Calculations on the (100) surface of BaAuIn2Si (I4mm) (9.2 Å film) with HSE06 yield a theoretical energy gap of 0.00 eV.

With RS-DDH, we obtain for In3AlGaP5 (C2221) a theoretical energy gap of 1.83 eV.